First-principles data

hexagonal intermetallic La2Fe5Ni12 in P63/mmc, #194 was studied in r²SCAN, where its magnetization M equals 1.05 Bohr magnetons per atom.
orthorhombic AgHfBS4 in Cmcm, #63 was studied in r²SCAN, where its magnetization M equals 0.00 Bohr magnetons per atom.
orthorhombic Ca2MnO3 (calcium manganese oxide) in Fddd, #70 was studied in HSE, where its magnetization M equals 0.00 Bohr magnetons per atom.
Within r²SCAN+rVV10, SrSb2 in P21/m is found to have a magnetization M of 0.00 Bohr magnetons per atom.
Within r²SCAN, tetragonal K8Sb (potassium antimonide) in I4/mmm, #139 is found to have a magnetization M of 0.00 Bohr magnetons per atom.
Within r²SCAN, Sc2HfFe6 in Imma is found to have a magnetization M of 1.15 Bohr magnetons per atom.
hexagonal Sc3Mg3NiSi2 (scandium magnesium nickel silicide) in P-62m, #189 was studied in r²SCAN, where its magnetization M equals 0.00 Bohr magnetons per atom.
Within B3LYP, B1 RbF is found to have a magnetization M of 0.00 Bohr magnetons per atom.
orthorhombic Sc2InCl3F4 in Immm, #71 was studied in r²SCAN+rVV10, where its magnetization M equals 0.00 Bohr magnetons per atom.
PbF3 in Cmme was studied in r²SCAN+rVV10, where its magnetization M equals 0.00 Bohr magnetons per atom.
Within r²SCAN, CuScW2O8 in P-1 is found to have a magnetization M of 0.00 Bohr magnetons per atom.
Within r²SCAN+rVV10, monoclinic Tl3SbTeSe2 in Cm, #8 is found to have a magnetization M of 0.00 Bohr magnetons per atom.
Within r²SCAN, monoclinic Cs2LiSiS4 in C2/m, #12 is found to have a magnetization M of 0.00 Bohr magnetons per atom.
Within r²SCAN+rVV10, monoclinic Na2Be(CO3)2 in C2/c, #15 is found to have a magnetization M of 0.00 Bohr magnetons per atom.
Within r²SCAN+D4, demicheleite-(Cl) (BiSCl) is found to have a magnetization M of 0.00 Bohr magnetons per atom.
trigonal FeI2 (iron iodide) in P-3m1, #164 was studied in r²SCAN+U+rVV10, where its magnetization M equals 0.00 Bohr magnetons per atom.
Within GGA-PBE, orthorhombic Sr2Ge is found to have a magnetization M of 0.00 Bohr magnetons per atom.
monoclinic NiMo2O6 (nickel molybdenum oxide) in C2/m, #12 was studied in r²SCAN+U, where its magnetization M equals 0.00 Bohr magnetons per atom.
monoclinic Cd3Cr2O6 (cadmium chromium oxide) in C2/m, #12 was studied in r²SCAN+U (remark: the magnetic order is undecided), where its magnetization M equals 0.55 Bohr magnetons per atom.
tetragonal EuAu2Ge2 (europium gold germanide) in I4/mmm, #139 was studied in r²SCAN, where its magnetization M equals 0.00 Bohr magnetons per atom.
tetragonal intermetallic Pd2VGa in I4/mmm, #139 was studied in r²SCAN, where its magnetization M equals 0.00 Bohr magnetons per atom.
Within GGA-PBE, rhombohedral CaIn2P2 (calcium indium phosphide) in R-3m, #166 is found to have a magnetization M of 0.00 Bohr magnetons per atom.
Within r²SCAN, hexagonal CaNi2Ge (calcium nickel germanide) in P63/mmc, #194 is found to have a magnetization M of 0.00 Bohr magnetons per atom.
rhombohedral CsHoS2 (cesium holmium sulfide) in R-3m, #166 was studied in r²SCAN (remark: 4f moments left out), where its magnetization M equals 0.00 Bohr magnetons per atom.